Computed values

Calculations on Va(Zn) in zinc oxide (charge +1, spin 3/2, about C3v symmetry, nucleus: Zn with 4 O at 1.96 to 1.98 Å, 3.58 Å from the atom with the most spin, mean of 3 alike) with PBEsol on HSE06 geometries (remark: the isotropic part lacks core polarization) yield a ⁶⁷Zn isotropic hyperfine interaction A_iso of -1.47 MHz and a ⁶⁷Zn dipolar hyperfine coupling T (A∥ = a_iso + 2T) of 0.10 MHz.